{"formula": "BH2Cl(a) → BH2(a) + Cl(a) on the Mo(111) facet", "xc": "optB88-vdW//rev-vdW-DF2", "remark": "the same calculation in rev-vdW-DF2 missed its lab check", "E_TS − E_IS, with the adsorbed reactant as initial state [eV]": 0.03, "TS energy vs. gas-phase reactant [eV]": -2.47}